Computed values

With rev-vdW-DF2, we obtain for the band of the Si-O stretch of OH bonded to Si (mixed with the bend of OH bonded to Si; motion of the slab's own bonds; 6 modes per cell) at the reacting site before the step O-H* + Mo(NMe2)4 → O-Mo(NMe2)3* + HNMe2 on (101) surface of α-cristobalite SiO2 with 4.9 Q³ silanols/nm² (simulation cell of 1.6 nm²) an average bond length for the stretching mode of 1.645 Å.